[HSE06] ordered Cs0.5K0.5CdSb (P-3m1), (11-20) surface, 9.6 Å thick film: calculated E_gap = 1.4 eV
[HSEsol] manganese iron silicide (MnFeSi) (P-62m), (10-10) surface, 5.5 Å thick film: calculated E_gap = 0.0 eV
[BEEF-vdW] intermetallic FeCo4Ni8 (C2/m), (001) surface, 10.1 Å thick film: calculated E_gap = 0.0 eV
[HSE06] beryllium zinc sulfide (BeZn2S3) (Imm2), (010) surface, 16.5 Å thick film: calculated E_gap = 4.0 eV